DFT results

Task: estimate the r2SCAN meta-GGA result for a Ga atom (bonded to 4 O; 3.93 Å from the defect) at interstitial H (charge -1; as H on metal; nearest metals Zn at 1.7 Å, Zn at 1.7 Å, Ga at 3.3 Å, Zn at 3.5 Å and In at 3.7 Å) in amorphous InGaZnO4 of low density (5.53 g/cm³) (remark: not checked against measurements; a learned potential made the glass; usually not the lowest form at this charge; without the cell's charged background, about 0.2 eV higher per unit of positive charge; with the core hole its sign may differ).
Answer: initial-state Ga 1s binding-energy shift (relative to its element's mean in the defect-free film) -0.06 eV and initial-state Ga 1s binding-energy shift (relative to the same atom without the defect) -0.21 eV